Computed values

According to GFN1-xTB (tight binding), h-BN (#194) ((0001) in-plane biaxial strain of -2%) has a lowest optical phonon frequency at Γ (imaginary shown as negative) of 17.28 1/cm.
According to DFT (PBE), PbCu2O2 (#141) has a lowest optical phonon frequency at Γ (imaginary shown as negative) of -179.1 1/cm.
At the DFT (PBE) level, marcasite-type OsSb2 shows a lowest optical phonon frequency at Γ (imaginary shown as negative) of 91.62 1/cm.
At the SevenNet-0 (machine-learned potential) level, BaSrRuO4 (#107) shows a lowest optical phonon frequency at Γ (imaginary shown as negative) of 79.41 1/cm.
At the PET-MAD-S 1.6 (machine-learned potential) level, ordered Sc0.8In0.2N (#166) shows a lowest optical phonon frequency at Γ (imaginary shown as negative) of 106.1 1/cm.
According to MACE-MPA-0 (machine-learned potential), ordered Ge0.125Si0.875C (#156) has a lowest optical phonon frequency at Γ (imaginary shown as negative) of 88.62 1/cm.
At the PET-OMAD-S (machine-learned potential) level, InAl2BP4 (#156) (under uniaxial strain of +1.5% in the [0001] direction, other dimensions fixed) shows a lowest optical phonon frequency at Γ (imaginary shown as negative) of 53.66 1/cm.
At the DFT (PBEsol) level, InBN2 (#156) shows a lowest optical phonon frequency at Γ (imaginary shown as negative) of 175.1 1/cm.
At the MACE-MPA-0 (machine-learned potential) level, Li2TaAsO6 (#83) shows a lowest optical phonon frequency at Γ (imaginary shown as negative) of -216.6 1/cm.
According to SevenNet-l3i5 (machine-learned potential), PbZnSe2 (#166) ((0001) in-plane biaxial strain of -3.6%) has a lowest optical phonon frequency at Γ (imaginary shown as negative) of -65.05 1/cm.
According to MACE-MPA-0 (machine-learned potential), Bi2FeAlO6 (#87) has a lowest optical phonon frequency at Γ (imaginary shown as negative) of -174.8 1/cm.
At the PBE+D3(BJ) level, 1T-NbSe2 (P-3m1) (-3% biaxial strain in the (0001) plane, other dimensions held) shows a lowest optical phonon frequency at Γ (imaginary shown as negative) of 154.0 1/cm.
According to DFT (PBEsol), cubic HfO2 (Fm-3m) has a lowest optical phonon frequency at Γ (imaginary shown as negative) of 247.9 1/cm.
At the r2SCAN meta-GGA level, InGa2Sb3 (#119) (under biaxial strain of +2.4% in the (100) plane, other dimensions fixed) shows a lowest optical phonon frequency at Γ (imaginary shown as negative) of 44.75 1/cm.
At the DFT-LDA level, an isolated sheet of TiSe2 shows a lowest optical phonon frequency at Γ (imaginary shown as negative) of 140.7 1/cm.
At the SevenNet-0+D3(BJ) (machine-learned potential) level, RbKSn2O3 (R-3m) (+1% biaxial strain in the (0001) plane) shows a lowest optical phonon frequency at Γ (imaginary shown as negative) of 25.59 1/cm.